DFT results

Q: What does DFT (r2SCAN) give for C on O's site with added H near the interface of amorphous HfO2 on amorphous InGaZnO4 (0.9 Å into the amorphous InGaZnO4 from interface 1) (remark: one site in one model; the passivant doesn't stay bonded at the defect; its depth differs with its charge; this method missed its lab check)?
A: The O-H bond length, charge state +7 is 0.986 Å, the harmonic ν(O-H) at charge state +7 is 3279 1/cm, the anharmonic O–H stretch-mode frequency at charge state +7 is 2968 1/cm, the harmonic ν(O-D) at q = +7 is 2387 1/cm and the O-D stretch frequency including anharmonicity, defect charge +7 is 2224 1/cm.

Q: What does DFT (r2SCAN) give for defect complex of an oxygen vacancy and an added hydrogen atom near the a-Hf0.5Zr0.5O2/a-SiO2 heterointerface (at a depth of 1.2 Å in amorphous Hf0.5Zr0.5O2 from interface 1) (remark: one site in one model; the passivant doesn't stay bonded at the defect; this method missed its lab check)?
A: The O-H bond length, charge state +3 is 0.973 Å, the harmonic ν(O-H) at charge state +3 is 3659 1/cm, the anharmonic O–H stretch-mode frequency at charge state +3 is 3490 1/cm, the harmonic ν(O-D) at q = +3 is 2664 1/cm and the O-D stretch frequency including anharmonicity, defect charge +3 is 2573 1/cm.

Task: estimate the DFT (r2SCAN) result for an O-vacancy–2H complex near the interface of an Al2O3 overlayer on GaN(0001) (0.8 Å deep in a-Al2O3 on Ga-face GaN (0001), interface 1) (remark: one site in one model; this method missed its lab check).
Answer: O-H bond length, charge state +2 0.980 Å, harmonic ν(O-H) at charge state +2 3474 1/cm, anharmonic O–H stretch-mode frequency at charge state +2 3251 1/cm, harmonic ν(O-D) at q = +2 2529 1/cm and O-D stretch frequency including anharmonicity, defect charge +2 2411 1/cm

Task: estimate the DFT (r2SCAN) result for an O dangling bond (backed by one Si) with added H near the interface of SiO2 on Si(110) (model 2) (at a depth of 3.6 Å in amorphous SiO2 from interface 2) (remark: one site in one model; this method missed its lab check).
Answer: O-H bond length, charge state 0 0.963 Å, harmonic ν(O-H) at charge state 0 3770 1/cm, anharmonic O–H stretch-mode frequency at charge state 0 3582 1/cm, harmonic ν(O-D) at q = 0 2744 1/cm and O-D stretch frequency including anharmonicity, defect charge 0 2645 1/cm

Q: What does r2SCAN+rVV10 give for an S vacancy plus H close to the interface between amorphous HfO2 and a MoS2 monolayer (interface 1, 1.5 Å deep in the monolayer MoS2) (remark: one site in one model; the passivant doesn't stay bonded at the defect; its depth differs with its charge; this method missed its lab check)?
A: The O-H bond length, charge state +1 is 0.971 Å, the harmonic ν(O-H) at charge state +1 is 3568 1/cm, the anharmonic O–H stretch-mode frequency at charge state +1 is 3315 1/cm, the harmonic ν(O-D) at q = +1 is 2597 1/cm and the O-D stretch frequency including anharmonicity, defect charge +1 is 2464 1/cm.